Computed values

| formula | space group | functional | remark | energy of formation [eV per atom] |
|---|---|---|---|---|
| AgTlSnCl5F | P1 | PBEsol | - | -1.10 |
| IrPd3 | Pm-3m | PBEsol | - | 0.14 |
| CdHg2Te2Se | Cmc2_1 | r²SCAN+D3(BJ) | - | -0.32 |
| NbMnTe4 | P2/m | r²SCAN+rVV10 | - | -0.43 |
| PbHg3S2Te2 | Amm2 | PBEsol | - | -0.18 |
| Ba2N2H | C2/c | HSE06 | - | -0.52 |
| Cu2In2STeSe2 | C2 | MS1 | - | -0.38 |
| WTi5C4Si2 | P3m1 | GAM | doubtful: it includes the strain energy of another functional's geometry | -0.36 |
| HfVPt2 | Imma | HSE06 | - | -0.67 |
| Y2HfNbSi2 | P-4m2 | optB88-vdW | - | -0.63 |
| MgLaZn | P-62m | r2SCAN | - | -0.29 |
| MgCu2InGaS5 | Cm | PET-OMat-S (machine-learned potential) | - | -0.69 |